Calculated properties

Task: estimate the PBE result for CoCuNiSn (space group P2$_1$/m) (+0.75% uniaxial strain along [001]).
Answer: volume 14 Å³ per atom